DFT results

Task: estimate the r2SCAN+rVV10 result for the etch step (*Si)GeHCl2 + HF(g) + H2O(g) → *SiH + GeHCl2F(g) + H2O(g) (HF breaking the last Ge-Si back bond, with H2O as the proton's relay) on Si(111), with one H on each top Si atom (1.15 nm² cell).
Answer: lower bound for the imaginary wavenumber at the transition state 280 1/cm

Q: What does r2SCAN+rVV10 give for wurtzite-type Al₀.₆₇Sc₀.₃₃N substituted with beryllium on 18.8% of the cation sites and compensating nitrogen vacancies on 6.25% of the nitrogen sites (unstressed, disorder represented by a single Al₂₃Sc₁₆Be₉N₄₅ quasirandom cell)?
A: The mean Z* of Al normal to the c axis is 2.59 e, the mean BEC of Al along c is 2.69 e, the mean Z* of Sc normal to the c axis is 3.02 e, the mean BEC of Sc along c is 3.31 e, the mean Z* of Be normal to the c axis is 1.67 e and the mean BEC of Be along c is 1.84 e.

Q: What does PBE0-D3(BJ) give for the gas-phase reaction W(OiPr)6 + H2O → W(OH)(OiPr)5 + iPrOH (remark: not checked against measurements)?
A: The reaction enthalpy change, ΔH_rxn (298 K) is 19.9 kJ mol⁻¹ and the ΔS of reaction at T = 298 K and p = 1 bar is 62 J/(mol K).

Q: What does GGA-PBEsol give for antipolar orthorhombic (Pbca) ZrO2 with Ti on 6.25% of the cation sites (clamped to the polar phase's (001) plane at -1% biaxial strain, in its own lowest orientation, one quasi-random Zr30Ti2O64 cell) (remark: not checked against measurements)?
A: The relative energy with respect to the ferroelectric Pca2_1 film is -13.9 meV per formula unit.

Q: What does ωB97X-D3(BJ) give for the reactant-side complex (gas-phase insertion, WOF₄ + SiH₂ → WO(SiH₂F)F₃) (S = 0)?
A: The ΔS with respect to the free reactants at 298 K and 1 bar is -114.6 J/(mol K), the d(O–Si) of the additional bond between the reactants is 2.05 angstrom, the bond order (Mayer) of the additional O···Si bonding interaction between the reactants is 0.36 and the total Hirshfeld charge of the reactant 1 fragment is 0.18 e.

Q: What does DLPNO-CCSD(T)/CBS//B3LYP-D4 plus ωB97M-V/SMD solvation give for the aqueous cleavage of the Si-O bond of Si(OH)2F-OSiH3 (a cluster model of SiO2) by H3PO4 (3 further explicit waters, etchant at 1 mol/L, associative path) (remark: this method missed its lab check)?
A: The ΔG of the reactant complex vs. separated reactants (25 °C) is 23.3 kJ mol⁻¹, the relative Gibbs energy of TS1 (Si-O formation, 25 °C, separated reactants taken as zero) is 47.4 kJ mol⁻¹, the Gibbs free energy of the intermediate (adduct) relative to the separated reactants at 25 °C is 46.9 kJ mol⁻¹, the G(TS2) − G(separated reactants) for Si–O bond breaking with H transfer at 25 °C is 81.2 kJ mol⁻¹ and the relative Gibbs energy of the post-reaction complex (25 °C, separated reactants as zero) is 30.6 kJ mol⁻¹.

Task: estimate the r2SCAN+rVV10//rev-vdW-DF2 result for the O-transfer step from adsorbed CCO to the Ir(111) surface, CCO* → C2* + O* (remark: not checked against measurements).
Answer: energy of reaction with all species adsorbed separately 1.26 eV

Task: estimate the optB88-vdW//rev-vdW-DF2 result for SiCl₂I* decomposition to SiCl₂* + I* on the Si termination of C49-TiSi₂(021) in the a < c < b cell setting (remark: not checked against measurements; the surface itself rearranges; a bond is so stretched that an adsorbate may be little more than its pieces).
Answer: energy of reaction with all species adsorbed separately -0.68 eV

Q: What does r2SCAN+rVV10 give for initially bare Si0.5Ge0.5(100), with buckled dimers (p(2×2)), after adsorbing 13.1 F per nm² (simulation cell with a 1.23 nm² cross-section parallel to the surface) (remark: a rebuilt layer, which a real surface needn't reach; one random arrangement of the alloy; this method missed its lab check on level shifts)?
A: The highest occupied energy level in the top half of the slab with respect to vacuum is -6.46 eV and the LUMO level of the upper half of the slab relative to vacuum is -5.52 eV.

Q: What does ωB97X-D3(BJ) give for the abstraction reaction Al(CH₃)₂Cl + H → Al(CH₂)(CH₃)Cl + H₂ in the gas phase?
A: The r(C–H) of the reacting bond in the first reactant is 1.10 angstrom, the Mayer bond order of the reacting C-H bond in the first reactant is 0.93, the Hirshfeld charge q_Al in reactant 1 is 0.58 e and the Hirshfeld charge q(C) at the first reactant's reaction site is -0.31 e.

Task: estimate the DD-PBE0 on HSE06 geometries result for a vacancy of P in zinc-blende GaP [F-43m] (charge +2, spin 1/2, about C3v symmetry) (remark: this charge is never the stable one).
Answer: total spin population on the Ga atoms 0.76 electrons and total spin population on the P atoms 0.24 electrons

Task: estimate the r²SCAN result for the Σ3 (111)[1-10] symmetric tilt grain boundary in CsCl-type NiAl (uniaxial tensile strain along the GB normal, no Poisson contraction, 0 K, 32-site bicrystal, narrowest width 4.0 Å, GB separation 14 Å, cutoff energy 450 eV) (remark: not checked against measurements; usually a few % past an instability).
Answer: ideal tensile strength (maximum normal stress) 25.2 GPa

Task: estimate the HSE06 (partly with r2SCAN force constants) + T-matrix and Boltzmann transport result for substitutional N on the O site (N(O)) in sapphire (alumina) (charge q = 0, spin moment 1 μB, n_def = 1×10²⁰ cm⁻³, orientationally averaged) (remark: the same calculation in r2SCAN missed its lab check; leaves out scattering by the defect's spin or reorientation).
Answer: κL at 200 K 69.3 W m⁻¹ K⁻¹, κL at 400 K 25.1 W m⁻¹ K⁻¹ and κL at 600 K 16.0 W m⁻¹ K⁻¹

Task: estimate the ωB97M-V//ωB97X-D3(BJ) result for the gas-phase ion-pair formation e⁻ + SiCpH3 → SiCpH2⁺ + H⁻ + e⁻ (remark: not checked against measurements).
Answer: thermochemical reaction threshold ΔE(0 K) 9.15 eV

Q: What does PBEsol ΔSCF on r2SCAN geometries give for an O atom (bonded to 2 Si at 1.60 to 1.62 Å with an angle of 157°; 3.8 Å into the amorphous SiO2 from the electrode's outer plane) in a stack of amorphous SiO2 between Ru(0001) electrodes with 1.1 more O per nm² (remark: atoms' shifts narrowly missed their lab check; one small model of the interface; the oxide's binding energies are probably too high)?
A: The O 1s XPS peak position in binding energy (EF = 0, calibrated to one measured peak) is 532.14 eV.

Q: What does r2SCAN+rVV10 give for lone antimony adatom on suspended monolayer graphene with a carbon monovacancy (at the energy maximum along the penetration reaction coordinate) (remark: the spin state depends on the k-mesh)?
A: The Hirshfeld atomic spin moment, Sb is 0.26 Bohr magnetons and the total spin moment of the cell is 0.96 Bohr magnetons.

Q: What does DFT-LDA give for Ba-substituted perovskite SrTiO₃ (1 Ba on Sr sites per 4 formula units) ((001) film at 0% biaxial strain, space group Pm, pseudocubic axes a ≤ b, single domain at 0 K and fixed strain) (remark: the same calculation in r2SCAN+rVV10 missed its lab check; for one orientation of the dopants; seems to include a switch that may be irreversible; the cell is polar, so this may be a frozen ferroelectric's response; its symmetry isn't settled; r2SCAN+rVV10 missed a lab check of how strain shifts anatase's soft mode; omits the quantum motion that keeps real SrTiO3 non-polar)?
A: The out-of-plane induced polarization at 1 MV/cm (softer sense) is 27.93 μC cm⁻² and the energy stored per unit volume at a through-thickness field of 1 MV/cm of the softer polarity is 4.93 J/cm³.

Task: estimate the r²SCAN result for wurtzite AlN:B with 25% cation substitution and B columns running along the c axis (Al₃₆B₁₂N₄₈ supercell, cell shape and volume relaxed to zero stress).
Answer: √(C33^D/ρ) 10.86 km s⁻¹

Q: What does r2SCAN on HSE06 geometries give for substitutional P on the Si site (P(Si)) in sinoite (disilicon dinitride oxide) (charge -2, spin 1/2, about C1 symmetry, nucleus: N with 2 Si at 1.72 Å and 1 P at 1.76 Å, 1.76 Å from the atom with the most spin) (remark: this charge is never the stable one)?
A: The ¹⁴N nuclear quadrupole coupling constant is -2.69 MHz and the Voronoi spin population of the atom is 0.062 electrons.

Q: What does r2SCAN+rVV10 give for the etch step (*Ge)2(*GeH)GeH + NH3(g) → (*Ge)(*GeH)GeH(NH2) + *GeH (NH3 breaking the Ge-Ge back bond) on Ge(100)-(2×1), with one H on each dimer atom (1.28 nm² cell)?
A: The Δμz per cell (TS − initial surface, z pointing out of the surface) is 0.29 e Å, the Hirshfeld partial charge on the reacting nitrogen in the transition state is -0.21 e, the Hirshfeld partial charge on the reacting hydrogen in the transition state is -0.01 e and the Δμz per cell (surface with adsorbed products − initial surface, z pointing out of the surface) is 0.06 e Å.

Q: What does PBE0-D3(BJ) on r2SCAN+rVV10 geometries give for the reaction Al-O + NH3 → Al-NH2 + H-O of one molecule with one Al-O bond in Zr₂Al₂O₇ in non-crystalline form (single reaction site chosen for low E_product, 1.79 Å bond, first shell of attacked Al: 4 O, of leaving O: 2 Al and 1 Zr, θ at O = 112° and 135° relative to the bond) (remark: a learned potential made the glass; the attacked bond doesn't fully break)?
A: The calculated transition-state band gap at Γ is 5.91 eV and the calculated Eg(Γ) of the product cell is 6.19 eV.

Task: estimate the scalar-relativistic r2SCAN result for an isolated pair of neutral H and Rb atoms (lowest electronic state found, spin-unrestricted).
Answer: ⟨S²⟩ at 1.2 Å 0.00, ⟨S²⟩ at 1.3 Å 0.00, ⟨S²⟩ at 1.4 Å 0.00, ⟨S²⟩ at 1.5 Å 0.00, ⟨S²⟩ at 1.6 Å 0.00 and ⟨S²⟩ at 1.8 Å 0.00

Q: What does RPBE ΔSCF on r2SCAN+rVV10 geometries give for a C atom (in C8H23N4Zr; bonded to 3 H and N; one of 7 alike) of reacted Zr(NMe2)4 (split into C8H23N4Zr (on W) and H (on W)) on W(110) (clean surface) (coverage 0.88 × 10¹⁴ cm⁻²) (remark: its lab check passed, but had no case like this; other products may be lower)?
A: The BE(C 1s) relative to the Fermi edge with single-line experimental calibration is 285.43 eV.

Task: estimate the r²SCAN result for an O atom (bonded to 3 Ga; 2.82 Å from the defect) at an O vacancy holding two H (charge +2; as one H on metal and a hydroxyl; the missing O was bonded to 1 In and 2 Ga; nearest metals Ga at 1.6 Å, In at 2.1 Å, Ga at 2.7 Å, Ga at 3.0 Å and In at 3.2 Å) in amorphous indium-gallium oxide (1:1 In:Ga) (remark: not checked against measurements; a learned potential made the glass; without the cell's charged background, about 0.2 eV higher per unit of positive charge; with the core hole its sign may differ).
Answer: initial-state O 1s binding energy relative to the average for oxygen in the defect-free film 0.03 eV and ΔEB(O 1s, initial state) with respect to the same site in the defect-free cell 0.20 eV

Task: estimate the r²SCAN result for substitutional Ta on the Si site (Ta(Si)) in β-silicon nitride [P6₃/m] (net magnetization 1 μB (q = -2), 0 μB (q = -3)) (remark: such values missed their lab check).
Answer: structural relaxation energy of the q = -2 state from the atomic positions of the q = -3 state 1.54 eV and structural relaxation energy of the q = -3 state from the atomic positions of the q = -2 state 1.33 eV

Q: What does rev-vdW-DF2 give for CH₂CCHC adsorbed on the Al/Ir termination of IrAl(110) (remark: this method missed its lab check)?
A: The E_form using CH₄ gas and H₂ gas as references is 5.11 eV.

Task: estimate the scalar-relativistic r2SCAN result for the scandium–tantalum neutral-atom pair in isolation (positive sign corresponds to δ+ on Ta, lowest electronic state obtained).
Answer: μ at 0.7 Å separation 0.09 D, μ at 0.8 Å separation 0.47 D, μ at 0.9 Å separation -0.40 D, μ at 1 Å separation 0.06 D, μ at 1.1 Å separation 0.18 D and μ at 1.2 Å separation -0.11 D

Task: estimate the LAK on r2SCAN geometries result for a Zn atom (bonded to 4 O at 1.89 to 2.15 Å) in a-InGaZnO₄ (cooling rate 270 K/ps) (melt-quench model no. 6, without defects) (remark: such values missed their lab check; a learned potential made the glass).
Answer: ⁶⁷Zn quadrupolar coupling constant C_Q -29.8 MHz

Q: What does HSE give for an N vacancy near the interface of Si₃N₄ on polar Al₀.₂₅Ga₀.₇₅N surfaces (3.7 Å into amorphous Si₃N₄ from interface 2 (N face, (0001̄), of Al₀.₂₅Ga₀.₇₅N), site bonded to 3 Si) (remark: one site in one model; shallow levels aren't counted; includes a wider rearrangement of the stack; the carrier is trapped on other atoms nearby; the defect moves or rebonds away from this site)?
A: The stable defect charge at EF − EV = 0, with EV that of Al₀.₂₅Ga₀.₇₅N is 3 e and the thermodynamically stable charge state at EF = E_CBM in Al₀.₂₅Ga₀.₇₅N is -1 e.

Q: What does r²SCAN give for substitutional Cu on the Sn site (Cu(Sn)) in rutile tin dioxide?
A: The nearest-neighbour Cu–O distance, charge state +1 is 1.95 angstrom and the Δr(Cu) from the lattice site, q = +1 is 0.00 angstrom.

Task: estimate the r2SCAN+rVV10 result for iPrOH adsorbed on θ-TaN(0001), with a full layer of NH in the places of the next N (molecularly adsorbed at 1.12 per nm²) (remark: an idealized termination).
Answer: length of the shortest O-H···N H-bond, measured from the adsorbate H atom to the acceptor 2.37 angstrom and largest change in d(O–H) from the free to the adsorbed molecule 0.011 angstrom

Q: What does r²SCAN give for interstitial H in wurtzite ZnO [P63mc] (charge +1)?
A: The net atomic charge from Bader analysis for one O atom 1.0 Å from the center of the defect is -1.27 e, the net atomic charge from Bader analysis for one Zn atom 2.1 Å from the center of the defect is 1.22 e, the average net Bader charge of 3 zinc atoms at a distance of 2.5 Å from the defect centre is 1.28 e, the average net Bader charge of 3 oxygen atoms at a distance of 2.7 Å from the defect centre is -1.27 e, the average net Bader charge of 6 oxygen atoms at a distance of 3.3 Å from the defect centre is -1.27 e and the net atomic charge from Bader analysis for one Zn atom 3.4 Å from the center of the defect is 1.28 e.